Task: estimate the DFT-LDA result for ordered ZnS0.6Te0.4 (I4/mmm).
Answer: volume 18.7 Å³/atom